First-principles data

When BaIn2O4 (Pna21) is calculated with HSE06, on the structure from r2SCANh, of the electrons alone, at long wavelengths, the refractive index from the HSE06 hybrid functional is 1.865 and the HSE06-calculated refractive-index anisotropy Δn is 0.050.